Calculated properties

| Compound | System | Theory | Remark | Result |
|---|---|---|---|---|
| Ti-substituted Pca2₁ HfO<sub>2</sub>, 25% of cation sites | stress-free, one quasi-random Hf24Ti8O64 cell, single domain, axis 1 the long one and 3 along the polarization as counted from fluorite | r2SCAN+rVV10 | not checked against measurements | C<sub>11</sub> 268 GPa; C<sub>22</sub> 387 GPa; C<sub>33</sub> 383 GPa; C<sub>23</sub> 113 GPa; C<sub>13</sub> 58 GPa; C<sub>12</sub> 90 GPa |
| polar orthorhombic (Pca21) ZrO2 with Zn on 3.12% of the cation sites and compensating vacancies on 1.56% of the O sites | (111) film at -2% biaxial strain, one quasi-random Zr31ZnO63 cell, single domain, axis 1 the long one and 3 along the polarization as counted from fluorite | DFT (LDA) | not checked against measurements | C<sub>11</sub> 413 GPa; C<sub>22</sub> 383 GPa; C<sub>33</sub> 357 GPa; C<sub>23</sub> 132 GPa; C<sub>13</sub> 141 GPa; C<sub>12</sub> 179 GPa |
| Sc- and P-codoped o-Hf<sub>0.5</sub>Zr<sub>0.5</sub>O<sub>2</sub> (Pca2₁), Sc at 3.12% and P at 3.12% of the cation sublattice | stress-free, one quasi-random Hf15Zr15ScPO64 cell, single domain, axis 1 the long one and 3 along the polarization as counted from fluorite | DFT-PBEsol | not checked against measurements | C<sub>11</sub> 338 GPa; C<sub>22</sub> 354 GPa; C<sub>33</sub> 352 GPa; C<sub>23</sub> 128 GPa; C<sub>13</sub> 111 GPa; C<sub>12</sub> 133 GPa |
| wurtzite-structure AlN with 8.33% of its cation sites occupied by Gd | (0001) film at -1% biaxial strain, one quasi-random Al44Gd4N48 cell, single domain | r2SCAN+rVV10 | not checked against measurements | C<sub>11</sub> 369 GPa; C<sub>12</sub> 152 GPa; C<sub>13</sub> 118 GPa; C<sub>33</sub> 357 GPa; C<sub>44</sub> 102 GPa |
| Ge-substituted Pca2₁ Hf<sub>0.25</sub>Zr<sub>0.75</sub>O<sub>2</sub>, 6.25% of cation sites | stress-free, one quasi-random Zr23Hf7Ge2O64 cell, single domain, axis 1 the long one and 3 along the polarization as counted from fluorite | DFT-r2SCAN | not checked against measurements | C<sub>11</sub> 280 GPa; C<sub>22</sub> 376 GPa; C<sub>33</sub> 382 GPa; C<sub>23</sub> 131 GPa; C<sub>13</sub> 83 GPa; C<sub>12</sub> 110 GPa |
| wurtzite Al0.83Sc0.17N with Ga on 8.33% of the cation sites | stress-free, one quasi-random Al36Sc8Ga4N48 cell, single domain | DFT-HSE06 | not checked against measurements | C<sub>11</sub> 350 GPa; C<sub>12</sub> 145 GPa; C<sub>13</sub> 124 GPa; C<sub>33</sub> 290 GPa; C<sub>44</sub> 108 GPa |
| Ti-substituted Pca2₁ Hf<sub>0.5</sub>Zr<sub>0.5</sub>O<sub>2</sub>, 6.25% of cation sites | (111) film at -1% biaxial strain, one quasi-random Hf15Zr15Ti2O64 cell, single domain, axis 1 the long one and 3 along the polarization as counted from fluorite | DFT-r2SCAN | not checked against measurements | C<sub>11</sub> 363 GPa; C<sub>22</sub> 400 GPa; C<sub>33</sub> 389 GPa; C<sub>23</sub> 127 GPa; C<sub>13</sub> 101 GPa; C<sub>12</sub> 138 GPa |
| Al- and Ta-codoped o-HfO<sub>2</sub> (Pca2₁), Al at 6.25% and Ta at 6.25% of the cation sublattice | stress-free, one quasi-random Hf28Al2Ta2O64 cell, single domain, axis 1 the long one and 3 along the polarization as counted from fluorite | DFT-r2SCAN | not checked against measurements | C<sub>11</sub> 306 GPa; C<sub>22</sub> 401 GPa; C<sub>33</sub> 403 GPa; C<sub>23</sub> 130 GPa; C<sub>13</sub> 82 GPa; C<sub>12</sub> 115 GPa |